With r²SCAN, we obtain for the calcium palladium zinc germanide Ca2Pd3ZnGe4 [#115] a real part of the dielectric function at 633 nm of -10 and an imaginary part of the dielectric function at 633 nm of 10.

With r²SCAN, we obtain for V3Cr3Ga2 [R32] a second-order elastic constant C11 of 230 GPa, a second-order elastic constant C12 of 64.3 GPa, a second-order elastic constant C13 of 40.9 GPa, a second-order elastic constant C33 of 255 GPa, a second-order elastic constant C44 of 81.7 GPa and a second-order elastic constant C14 of 10.4 GPa.

Calculations on intermetallic RhPd2PtGa2 [#26] with r²SCAN yield a 450 nm reflectance of 53 %, a 550 nm reflectance of 58 %, a 633 nm reflectance of 64 % and a 650 nm reflectance of 64 %.

Calculations on intermetallic Ni14RhZn [#38] with r²SCAN yield a Vzz at the Rh nucleus of -2.40 ×10²¹ V/m², a Rh-site field-gradient asymmetry parameter of 0.44, a Vzz at the Zn nucleus of -2.49 ×10²¹ V/m², a Zn-site field-gradient asymmetry parameter of 0.12, a magnitude of the Zn quadrupole coupling constant of 7.36 MHz and a frequency of the uppermost Zn NQR line of 2.20 MHz.

With r²SCAN, we obtain for intermetallic Co5Ru [#38] a logarithmic volume derivative of the magnetic moment of 0.87 and a B of 229 GPa.

With r²SCAN, we obtain for intermetallic YAuZn3 [#11] a ΔEf of -0.5 eV atom⁻¹.

With r²SCAN, we obtain for the scandium selenide Sc8Se [#189] a density of states at the Fermi level of 1.09 per eV per atom.

With r²SCAN+rVV10 shifted to the HSE06 gap, we obtain for the rubidium bismuth telluride RbBiTe2 [#166] a n(E ⊥ c) at 589 nm of 5.07 and a real part of the refractive index for E ∥ c at 589 nm of 3.70.